r²SCAN+rVV10 run on α-cristobalite SiO2(101) with 4.9 single Si-OH groups per nm², reaction O-MoOCl3* + H2O + H2O → O-MoOCl2(OH)* + HCl + H2O (co-reactant's ligand exchange; following O-H* + MoOCl4 → O-MoOCl3* + HCl; the grafted Mo is bonded to one O of the surface), 1.63 nm² cell finished: zero-point correction to the co-adsorption energy of both molecules before reaction = 0.23 eV, change in zero-point energy from the separated reactants to the separated products = -0.07 eV